Computed values

When As3Ga4N in Cm, no. 8 is calculated with LDA, the mean density of states in a window of roughly ±0.2 eV centred on EF is 0.054 states/eV per atom. We ran AM05 on PtCu3Al6 in P3m1 and found that its mean density of states in a window of roughly ±0.2 eV centred on EF is 0.284 states/eV per atom. We ran optB88-vdW on TaWN2 in P-6m2 and found that its mean density of states in a window of roughly ±0.2 eV centred on EF is 0.435 states/eV per atom and its ⟨vF⟩ is 5.229 10⁵ m/s. We ran LDA on Fe3Ti5 in Cmmm, no. 65 and found that its mean density of states in a window of roughly ±0.2 eV centred on EF is 1.125 states/eV per atom, its Hill shear modulus is 50.58 GPa, its Hill Young's modulus EH is 139.3 GPa, its isotropic Poisson ratio (VRH) is 0.377, its longitudinal sound speed in the polycrystalline material is 6.223 km/s and its S-wave velocity of the polycrystalline material is 2.768 km/s. We ran r2SCAN on MoNb2Ni in Fm-3m, no. 225 (remark: doubtful: the cells may be in different spin or electronic states, so their differences needn't come from the stated change) and found that its mean density of states in a window of roughly ±0.2 eV centred on EF is 1.172 states/eV per atom, its ⟨vF⟩ is 3.275 10⁵ m/s, its Hill shear modulus is 61.35 GPa, its Hill Young's modulus EH is 167.6 GPa, its elastic tensor component C11 is 269.1 GPa and its elastic tensor component C12 is 178.2 GPa. We ran WC on Lu3Ni2Pd in P4/mmm, no. 123 and found that its mean density of states in a window of roughly ±0.2 eV centred on EF is 0.610 states/eV per atom. When SbTe in Fm-3m, no. 225 is calculated with SCAN, the mean density of states in a window of roughly ±0.2 eV centred on EF is 0.599 states/eV per atom and the ⟨vF⟩ is 14.55 10⁵ m/s. We ran rVV10+SOC on SbSeU in P4/nmm, no. 129 and found that its mean density of states in a window of roughly ±0.2 eV centred on EF is 1.420 states/eV per atom, its maximum local spin moment is 2.099 μB and its maximum magnitude of the site-projected orbital moment is 2.421 μB. Experiment gives it an ordered moment of 1.5 μB (ZrSiS type, for U).